| compound | symmetry | method | result | lab value |
|---|---|---|---|---|
| La2GaSn2Ge | P-6m2 | HSE06 | mean density of states in a window of roughly ±0.2 eV centred on EF 0.419 states/eV per atom | - |
| Pt | R-3m | r2SCAN+D3(BJ) | mean density of states in a window of roughly ±0.2 eV centred on EF 1.689 states/eV per atom; average vF 3.822 10⁵ m/s; direction-averaged Drude plasma frequency 7.760 eV; basal-plane Drude plasma energy ħω_p 8.264 eV; ħω_p,c 6.640 eV; ⟨ρλ⟩ (orientational average) 4.333 10⁻¹⁶ Ω m² | Pt (Fm-3m): plasma energy = 6.6 eV (300 K, infrared Drude fit); Pt (fcc, Fm-3m): plasma energy = 5.15 eV (optical) |